Relaxed structures from a DFT study of N on Si's site near the interface of SiO2 on Si(001)

They can include metastable forms and reference structures, such as a clean host or a free molecule. Learned potentials proposed many of the starting structures, and made any amorphous part.

A periodic cell (H12NO172Si331, charge +1), relaxed in HSE06:
516
Lattice="12.1738 12.1738 0 -12.1738 12.1738 0 -0.3008 0.1299 29.8115" pbc="T T T"
O 0.922 20.498 0.032
O 0.979 8.231 0.056
Si -2.814 11.291 0.13
Si 9.397 11.289 0.13
O 5.967 18.268 0.132
O 3.833 13.482 0.274
O -8.372 13.62 0.264
O 5.678 6.426 0.372
Si 2.425 21.119 0.412
Si 2.519 8.601 0.525
O -1.759 10.13 0.496
O -1.738 22.302 0.536
Si -0.483 7.652 0.637
Si 2.295 12.973 0.57
Si -9.909 13.108 0.576
Si 4.477 17.742 0.642
Si -0.28 3.903 0.731
Si -4.723 6.655 0.682
Si -5.068 10.642 0.654
Si 7.154 10.639 0.663
Si 5.293 14.091 0.717
Si -6.914 14.228 0.708
Si -4.867 18.864 0.733
Si -0.49 19.843 0.664
Si 4.166 5.878 0.8
Si -0.257 16.049 0.753
Si -2.625 3.315 0.913
Si -2.628 15.483 0.905
O -2.293 12.523 1.023
O 9.902 12.534 1.006
N 3.12 7.178 1.508
Si 2.406 10.796 1.7
Si -9.837 10.986 1.695
Si 3.505 19.522 1.829
Si -4.982 8.637 1.934
Si -1.263 9.438 1.913
Si -6.078 12.35 1.94
Si 1.105 2.443 1.961
Si -3.75 5.009 2.045
Si -0.051 5.859 1.968
Si 7.305 8.675 1.957
Si 6.137 12.283 1.969
Si 1.128 14.54 1.955
Si -3.813 17.175 2.016
Si -0.077 18.026 1.992
Si -1.23 21.626 1.957
Si 4.823 15.92 2.066
Si -7.456 16.092 2.06
Si -2.519 13.596 2.237
Si 9.673 13.599 2.23
Si 1.966 6.716 2.901
Si 0.54 10.41 3.145
Si -6.853 8.025 3.238
Si -7.988 11.577 3.151
Si 4.198 11.555 3.152
Si 0.547 22.604 3.195
Si 2.914 3.139 3.321
Si -3.129 9.107 3.324
Si 2.923 15.304 3.305
Si 1.76 18.813 3.265
Si -1.896 5.563 3.392
Si -4.369 12.877 3.449
Si -5.558 16.463 3.387
Si 6.651 16.474 3.405
Si -1.951 17.735 3.372
Si -3.061 21.311 3.417
Si -0.585 1.795 3.464
Si 7.832 12.885 3.459
Si -0.591 13.961 3.458
Si 5.784 8.154 3.609
Si 1.23 8.519 4.409
Si 2.435 5.032 4.571
Si -6.173 6.194 4.634
Si -7.408 9.819 4.63
Si -8.62 13.401 4.565
Si 3.556 13.395 4.562
Si 1.148 20.725 4.555
Si -1.276 3.698 4.696
Si -2.498 7.357 4.745
Si 4.757 9.877 4.712
Si -3.723 10.969 4.668
Si 8.475 11.004 4.71
Si -0.034 12.105 4.706
Si -1.303 15.865 4.686
Si 2.37 17.085 4.715
Si -6.104 18.3 4.733
Si -0.032 24.3 4.736
Si -4.979 14.672 4.786
Si 7.226 14.684 4.794
Si -2.481 19.514 4.783
Si -0.575 7.96 5.938
Si 0.582 4.39 5.959
Si 4.198 5.549 6.036
Si -4.354 6.747 6.045
Si 2.925 9.142 5.975
Si -5.567 10.375 6.01
Si -1.895 11.557 6.032
Si -10.378 12.804 6.021
Si 1.785 12.787 6.008
Si -6.84 14.016 6.021
Si 5.347 14.02 6.012
Si 0.523 16.487 6.038
Si 4.21 17.709 6.029
Si -0.616 20.152 6.039
Si 2.949 21.344 5.976
Si -3.087 3.095 6.085
Si 6.66 10.388 6.069
Si 10.294 11.581 6.078
Si -3.108 15.255 6.07
Si -4.292 18.923 6.129
Si 1.175 2.518 7.312
Si -3.733 4.921 7.409
Si -0.049 6.155 7.359
Si 3.581 7.362 7.386
Si -4.952 8.565 7.399
Si 7.228 8.565 7.449
Si -1.248 9.742 7.365
Si -9.806 10.98 7.378
Si 2.36 10.97 7.369
Si -6.179 12.202 7.373
Si 5.995 12.226 7.397
Si -2.497 13.404 7.381
Si 9.687 13.43 7.406
Si 1.145 14.634 7.356
Si -7.394 15.861 7.371
Si 4.784 15.86 7.373
Si -3.714 17.059 7.446
Si -0.052 18.309 7.398
Si 3.582 19.534 7.372
Si -1.279 21.937 7.428
Si -0.645 1.903 8.712
Si 2.965 3.093 8.73
Si -1.881 5.537 8.725
Si 1.759 6.734 8.742
Si -3.095 9.141 8.734
Si 0.538 10.397 8.744
Si -7.991 11.582 8.742
Si 4.175 11.576 8.741
Si -4.34 12.816 8.722
Si 7.844 12.827 8.741
Si -0.676 14.037 8.73
Si 2.961 15.258 8.726
Si 6.61 16.455 8.747
Si 1.772 18.907 8.747
Si -6.769 7.942 8.758
Si 5.396 7.943 8.78
Si -5.571 16.452 8.755
Si -1.874 17.7 8.764
Si -3.104 21.329 8.795
Si 0.546 22.581 8.759
Si -0.059 0.085 10.091
Si -1.262 3.712 10.091
Si 2.38 4.908 10.104
Si -2.52 7.312 10.116
Si 1.131 8.557 10.084
Si -7.378 9.769 10.102
Si 4.791 9.776 10.115
Si -3.716 10.994 10.07
Si 8.447 11.012 10.105
Si -0.071 12.232 10.101
Si -8.605 13.43 10.079
Si 3.563 13.426 10.08
Si -4.935 14.634 10.103
Si 7.238 14.647 10.11
Si -1.262 15.862 10.109
Si 2.382 17.075 10.104
Si -6.179 18.268 10.135
Si 5.996 18.271 10.123
Si -2.522 19.479 10.144
Si 1.134 20.73 10.086
Si -0.687 7.932 11.446
Si 2.953 9.144 11.437
Si -5.546 10.397 11.435
Si -1.908 11.63 11.44
Si 10.277 11.65 11.441
Si -6.777 14.025 11.436
Si 5.395 14.024 11.435
Si 2.96 21.316 11.431
Si -3.098 3.113 11.451
Si 0.576 4.285 11.464
Si 4.174 5.499 11.515
Si -4.345 6.679 11.489
Si 6.617 10.406 11.457
Si -10.419 12.846 11.47
Si 1.748 12.838 11.469
Si -3.108 15.28 11.457
Si 0.581 16.451 11.468
Si 4.179 17.669 11.51
Si -4.35 18.853 11.507
Si -0.68 20.107 11.455
Si -9.835 10.967 12.75
Si -1.33 21.956 12.749
Si -0.028 6.108 12.797
Si 3.535 7.351 12.845
Si -4.977 8.551 12.762
Si 7.192 8.554 12.776
Si -1.335 9.773 12.752
Si 2.336 10.968 12.758
Si -6.166 12.223 12.806
Si 5.999 12.232 12.821
Si -2.492 13.472 12.809
Si 9.684 13.483 12.812
Si -7.366 15.814 12.842
Si 4.808 15.812 12.841
Si -0.027 18.277 12.8
Si 3.536 19.522 12.838
Si 1.192 2.49 12.882
Si -3.722 4.867 12.905
Si 1.193 14.657 12.885
Si -3.726 17.036 12.913
Si -6.792 7.98 14.139
Si -3.181 9.204 14.096
Si 8.996 9.212 14.097
Si 0.505 10.324 14.077
Si -8.024 11.556 14.107
Si 4.144 11.56 14.121
Si -4.344 12.925 14.149
Si 0.511 22.5 14.075
Si -0.672 1.905 14.198
Si -1.812 5.512 14.171
Si 1.74 6.698 14.239
Si 5.377 7.984 14.152
Si 7.83 12.93 14.154
Si -0.675 14.077 14.198
Si -1.814 17.686 14.174
Si 1.743 18.868 14.236
Si -9.122 15.19 14.283
Si 3.055 15.184 14.284
Si -5.597 16.399 14.274
Si 6.582 16.394 14.268
Si -2.454 7.407 15.408
Si -3.803 11.067 15.42
Si 8.373 11.072 15.423
Si -0.097 12.152 15.403
Si -2.456 19.585 15.407
Si -0.092 24.327 15.402
Si -6.196 6.165 15.465
Si 1.057 8.544 15.546
Si -7.397 9.784 15.518
Si 4.775 9.788 15.531
Si -6.2 18.342 15.479
Si 1.058 20.716 15.541
Si -1.249 3.711 15.622
Si 2.499 4.896 15.599
Si -8.576 13.27 15.611
Si 3.595 13.272 15.627
Si -1.249 15.886 15.624
Si 2.503 17.066 15.594
Si -5.029 14.564 15.74
Si 7.142 14.564 15.749
Si -4.231 6.597 16.624
Si -4.231 18.776 16.631
Si -1.89 11.433 16.703
Si 10.29 11.435 16.704
Si -9.331 9.343 16.799
Si 2.839 9.347 16.809
Si -5.737 10.925 16.753
Si 6.441 10.927 16.762
Si -10.389 12.266 16.79
Si 1.777 12.268 16.796
Si -3.287 3.56 16.872
Si 0.678 4.312 16.925
Si -0.924 8.456 16.863
Si -3.288 15.735 16.871
Si 0.682 16.489 16.923
Si -0.921 20.63 16.86
Si 4.307 5.571 17.006
Si -6.641 13.213 16.996
Si 5.53 13.211 17.017
Si 4.313 17.74 16.994
O -3.877 5.072 17.095
O -3.875 17.248 17.092
O -1.432 9.953 17.226
O -1.427 22.128 17.224
O -9.838 10.811 17.296
O 2.329 10.814 17.305
O 0.374 5.752 17.613
O 0.396 17.935 17.608
H -7.376 16.511 17.689
H 4.807 16.509 17.68
O -4.333 7.632 17.877
H -2.134 12.313 17.875
H 10.049 12.315 17.877
O -4.324 19.805 17.893
O 3.086 8.411 18.144
O -5.311 10.148 18.145
O 3.09 20.58 18.133
O 1.055 3.325 18.168
O 6.877 10.15 18.152
O -10.897 12.923 18.188
O 1.262 12.925 18.192
O 1.047 15.502 18.169
O -2.955 3.116 18.412
O -0.843 7.833 18.368
O -2.967 15.29 18.413
O -0.84 20.006 18.364
Si 4.153 19.455 18.643
Si 4.151 7.29 18.655
Si -0.491 6.341 18.84
Si -5.15 8.672 18.793
Si 7.029 8.675 18.803
Si -0.478 18.515 18.833
Si 1.585 2.075 19.038
O -1.837 5.479 19.005
O -6.63 8.052 18.959
O 5.546 8.06 18.956
Si 1.575 14.252 19.039
O -1.814 17.638 18.985
Si -7.573 13.497 19.216
Si 4.583 13.489 19.242
O -8.98 14.346 19.243
O 3.184 14.348 19.242
Si -2.521 4.145 19.595
Si -2.518 16.32 19.59
O -7.864 12.007 19.821
O 4.274 12.005 19.855
O 3.725 6.709 20.136
O 3.717 18.856 20.112
O 0.388 6.341 20.172
O -4.338 8.825 20.175
O 7.827 8.826 20.195
O -6.549 14.273 20.202
O 0.389 18.519 20.173
O 5.59 14.257 20.25
O 0.769 1.96 20.432
O 0.767 14.141 20.437
O -3.774 16.81 20.449
O -1.415 3.404 20.468
O -3.789 4.598 20.457
O -1.428 15.569 20.474
H -10.06 11.011 20.619
H 2.097 10.998 20.679
O -6.1 17.897 20.805
O 6.066 17.878 20.805
H 2.405 7.955 21.074
O -3.492 11.14 21.146
O 8.707 11.137 21.146
Si -8.721 11.378 21.074
Si 3.437 11.375 21.12
O -1.597 13.029 21.129
O 10.565 13.049 21.142
O -4.178 13.636 21.121
O 7.963 13.617 21.13
H 2.409 20.124 21.067
Si -0.65 2.19 21.171
Si -0.656 14.356 21.171
Si 4.704 6.343 21.399
Si 4.684 18.484 21.383
Si -4.922 4.896 21.542
Si -4.074 9.681 21.521
Si 8.111 9.688 21.533
Si -5.632 14.193 21.531
Si -4.909 17.092 21.536
Si 6.517 14.172 21.571
Si 0.529 6.962 21.65
O 1.701 8.065 21.718
O -7.982 10.074 21.68
O 4.2 10.082 21.719
Si -3.068 12.598 21.668
Si 9.097 12.604 21.673
Si 0.534 19.133 21.654
O 1.717 20.223 21.726
O -0.854 7.666 22.067
O -5.462 15.688 22.118
O 6.696 15.673 22.143
O -0.841 19.851 22.072
O -7.174 7.655 22.211
O 5.045 7.682 22.221
O -8.818 12.506 22.234
O 4.02 5.221 22.335
O -5.479 9.754 22.301
O 6.714 9.791 22.327
O 3.346 12.488 22.295
O 3.998 17.333 22.286
O -2.996 9.016 22.497
O -2.988 21.19 22.51
O 0.796 5.701 22.626
Si -6.97 9.215 22.584
Si 5.229 9.236 22.614
O 0.785 17.865 22.625
O -0.407 2.655 22.7
O 5.843 13.239 22.723
O -6.322 13.259 22.669
O -0.425 14.817 22.703
O -4.415 5.81 22.778
O -4.41 17.994 22.784
O -2.212 4.573 23.196
Si -1.804 8.237 23.221
Si -7.847 13.306 23.238
O -8.299 14.851 23.201
O -2.23 16.732 23.232
Si -1.791 20.414 23.23
O -3.106 12.68 23.284
O 9.04 12.688 23.289
Si 4.323 13.258 23.318
O 3.868 14.804 23.299
Si 3.865 4.226 23.601
Si 3.868 16.379 23.59
Si -1.174 3.517 23.835
Si -1.179 15.674 23.848
Si -3.228 5.64 23.862
Si -3.232 17.823 23.878
O -2.455 7.033 24.093
O -2.44 19.206 24.097
Si 1.071 5.33 24.161
O -0.933 9.161 24.232
O -7.22 9.401 24.182
O 4.985 9.395 24.216
Si 1.071 17.489 24.158
O -0.925 21.332 24.25
O 2.448 4.526 24.296
O 2.458 16.705 24.286
O -0.845 12.41 24.51
O 11.302 12.425 24.5
Si -2.303 13.095 24.611
Si 9.852 13.117 24.605
O -2.072 2.53 24.741
O -0.093 4.34 24.709
O -7.94 12.63 24.714
O -0.084 16.491 24.709
O -7.17 16.666 24.729
O 5.044 16.702 24.66
O 4.236 12.531 24.78
O -2.061 14.682 24.762
O 1.132 6.692 25.013
O -10.488 12.007 24.998
O 1.114 18.845 25.017
O 1.713 11.885 25.091
O 4.789 7.025 25.172
O 4.761 19.224 25.176
O -3.775 5.102 25.275
O -3.8 17.332 25.301
Si -6.779 8.507 25.461
Si 5.421 8.478 25.48
O -5.157 8.509 25.618
O 7.046 8.489 25.642
Si -11.959 12.162 25.648
Si 0.222 12.119 25.673
Si -1.043 9.368 25.842
Si -9.099 12.287 25.79
Si 4.906 5.596 25.907
Si 3.098 12.175 25.889
O -3.114 12.62 25.904
O 9.065 12.645 25.913
Si 4.933 17.778 25.86
Si -1.008 21.545 25.86
O -2.631 9.409 26.103
O -2.595 21.575 26.153
O -0.306 10.729 26.347
O -0.26 22.921 26.322
Si 1.072 7.362 26.477
Si 1.109 19.533 26.472
O 2.244 20.685 26.511
O 0.317 1.317 26.615
O -0.353 8.118 26.623
O 2.224 8.492 26.595
Si -4.142 9.272 26.628
Si 8.054 9.271 26.646
O 0.335 13.457 26.621
O -0.314 20.299 26.649
Si -4.432 5.066 26.741
O 6.275 17.904 26.735
O 3.652 5.248 26.847
O -4.733 10.767 26.834
O 7.46 10.768 26.822
O -8.9 11.014 26.76
O 2.931 13.5 26.815
O -9.266 13.58 26.762
Si -4.448 17.259 26.766
O 3.686 17.358 26.776
O -5.933 17.887 26.799
O 4.807 8.927 26.914
O -7.389 8.997 26.882
O 3.282 10.934 26.934
Si -3.907 12.109 27.191
Si 8.289 12.104 27.195
O -4.695 15.728 27.19
O 7.449 15.722 27.197
Si -8.885 9.483 27.264
Si 3.323 9.37 27.382
Si -10.612 14.101 27.503
Si 1.577 14.056 27.512
O 1.291 6.165 27.558
O 1.388 18.345 27.562
O 1.771 3.542 27.724
O 1.768 15.678 27.665
O -3.469 5.876 27.766
O -4.917 13.223 27.767
O 7.286 13.207 27.791
Si 2.48 17.15 27.815
O -3.513 18.072 27.818
Si 2.428 5.038 27.87
O -4.048 8.473 28.027
O -4.064 20.678 28.067
O 9.335 11.723 28.37
O -2.868 11.756 28.376
Si -4.898 14.702 28.409
Si 7.276 14.693 28.418
Si -3.466 7.158 28.784
Si -3.546 19.349 28.838
O -9.201 9.376 28.852
O 1.289 13.328 28.934
O -10.894 13.36 28.918
O 3.111 9.051 28.983
H -0.194 4.243 29.127
H -6.147 10.546 29.22
O -6.295 14.833 29.238
H -0.175 16.436 29.154
O 3.035 5.364 29.347
O -1.939 7.433 29.316
H 6.059 10.465 29.257
O 5.879 14.762 29.251
O 3.154 17.347 29.278
O -3.636 14.979 29.372
O 8.534 14.999 29.377
O -2.033 19.601 29.43
